DFT results

Q: What does DFT (PBEsol) give for AuAgFe$_{4}$Y$_{6}$ in I4/mmm?
A: The elastic constant C13 is 58.90 GPa, the elastic constant C33 is 116.8 GPa, the elastic constant C44 is 30.44 GPa, the largest spin moment on one atom is 1.690 μB, the Poisson's ratio (Hill average) is 0.322 and the longitudinal speed of sound in a polycrystal is 3.881 km/s.